formula & symmetry & case & theory & result \\
\hline
Ba3SiO5 & I4/mcm & - & PBEsol & computed largest gap near E$_{F}$ 3.449 eV; computed gap between the highest occupied and lowest unoccupied levels 3.449 eV \\
T′-La$_{4}$Ni$_{3}$O$_{8}$ & - & Cu$_\text{Ni}$ defect (site 2 of 2), 1 out of 6 & PBEsol+DMFT & maximum long-time d-shell magnetic moment in the paramagnetic phase 0.742 μB; maximum equal-time d-shell moment 1.045 μB \\
LuSeO3Cl & Pnma & (010) surface, 3.4 Å film & HSE06 & nearest-neighbor distance averaged over all atoms 1.936 angstrom; film thickness t from the outermost nuclear positions 2.515 angstrom; closest atom–atom distance 1.692 angstrom \\
Zr5In2Sn & I4/mcm & Pb substituting for In, 1 in 8 & PET-OMAD-S (machine-learned potential) & substitutional energy -0.08 eV \\